compound & symmetry & system & method & remark & result & experimental value \\
\hline
zinc-blende InSb & F-43m & (110) surface, 7.0 Å film & HSE06+D3(BJ) & - & electron affinity (EA) 4.11 eV & electron affinity = 4.59 eV (single crystal, (110) face, photoelectric threshold minus gap) \\
CdBe$_{4}$S$_{3}$Se$_{2}$ & No. 160 & (11$\bar{2}$0) surface plane, 7.2-Å-thick slab & HSE06 hybrid DFT & - & ionisation energy 6.63 eV & - \\
ZrSiC$_{2}$ & No. 160 & (11$\bar{2}$0) surface plane, 8.2-Å-thick slab & PBE+rVV10L & - & theoretical smallest valence-to-conduction band gap at the same k-point 0.843 eV & - \\
intermetallic NiAl & No. 166 & Fe atom occupying a Ni lattice site (Fe$_\text{Ni}$), +1.6% biaxial strain in the (0001) plane (cubic {111}), 1 in 16 substituted & DFT (PBE) & - & density of states within about 0.4 eV of the Fermi energy 0.532 states/eV per atom; spin polarization around the Fermi energy -8.05 %; total spin moment per cell 1.879 μB; highest spin moment of any atom 1.892 μB & - \\
VSiC2 & R3m & (11-20) surface, 6.2 Å film & DFT (PBEsol) & - & surface energy 2.32 J/m² & - \\
lithium gallium telluride LiGaTe$_{2}$ & No. 160 & Ti atom occupying a Ga lattice site (Ti$_\text{Ga}$), substituted fraction x = 1/7 & DFT (PBEsol) & - & a-axis lattice constant 4.347 Å; lattice parameter c 21.42 Å; average of the 4 shortest interatomic distances from the doping site 2.659 Å; ΔV/V (per-atom volumes) 0.338 % & - \\
alpha-CaF$_{2}$ & - & La atom occupying a Ca lattice site (La$_\text{Ca}$), substituted fraction x = 1/8 & DFT (PBE) & - & a-axis lattice constant 5.585 Å; average of the 8 shortest interatomic distances from the doping site 2.501 Å; ΔV/V (per-atom volumes) 3.847 % & - \\
Sb4Se3Te3 & C2/m & (010) surface, 8.3 Å film & DFT (PBE) & - & theoretical bandgap 0.96 eV & bulk Sb2Se1.5Te1.5 (alloy): optical gap = 0.09 eV (optical properties) \\
sidorenkite (Na$_{3}$MnCPO$_{7}$) & - & - & optB86b-vdW & doubtful: it includes the strain energy of another functional's geometry & formation enthalpy -2.06 eV/atom & - \\
ordered Ge$_{1.5}$Si$_{1.5}$N$_{4}$ & No. 146 & neutral vacancy on the Si sublattice (V$_\text{Si}$), cell size N$_{atoms}$ = 28 & DFT (PBEsol) & - & total spin moment per cell 4 μB; highest spin moment of any atom 0.484 μB & - \\
Ge$_{2}$SiN$_{4}$ & No. 11 & (010) surface plane, 7.5-Å-thick slab & HSE06@PBE & - & electron affinity (EA) 4.49 eV & - \\
1T-TaSe$_{2}$ & - & In atom occupying a Ta lattice site (In$_\text{Ta}$), doped at 1 in 9, biaxially strained by -3% in the (0001) plane & r2SCAN meta-GGA & doubtful: it includes the strain energy of another functional's geometry & substitution energy E$_{sub}$ 3.20 eV & - \\